Formula	Space group	System	Theory	Remark	Result
aluminum nitride	-	Ir substitutional on Al (IrAl), charge +1, spin 1/2, about C1 symmetry, nucleus: N with 3 Al at 1.87 to 1.92 Å and 1 Ir at 1.97 Å, 1.97 Å from the atom with the most spin	r²SCAN on HSE06 geometries	in a test radical the isotropic part was over 25% off the all-electron value	¹⁴N isotropic hyperfine coupling constant 12.6 MHz; ¹⁴N anisotropic hyperfine constant b (A∥ = a + 2b) 6.86 MHz
BN	F-43m	Cr on B's site, charge 0, spin 3/2, about C2v symmetry, nucleus: N with 3 B at 1.53 Å and 1 Cr at 1.82 Å, 1.82 Å from the atom with the most spin, mean of 2 alike	HSE	-	¹⁴N isotropic hyperfine coupling constant -3.78 MHz; ¹⁴N anisotropic hyperfine constant b (A∥ = a + 2b) -0.71 MHz; e²Qq/h (¹⁴N) -1.12 MHz; electric field gradient asymmetry parameter 0.23; atomic spin population (Voronoi partitioning) 0.004 electrons; integrated s spin density inside the atomic PAW sphere -0.004 electrons
gallium nitride	-	Mn substitutional on Ga complexed with an O substitutional on N (MnGa–ON), charge 0, spin 5/2, about Cs symmetry, nucleus: N with 3 Ga at 1.90 to 1.92 Å and 1 Mn at 2.05 Å, 2.05 Å from the atom with the most spin, mean of 3 alike	r²SCAN on HSE06 geometries	in a test radical the isotropic part was over 25% off the all-electron value	¹⁴N isotropic hyperfine coupling constant 1.90 MHz; ¹⁴N anisotropic hyperfine constant b (A∥ = a + 2b) 0.36 MHz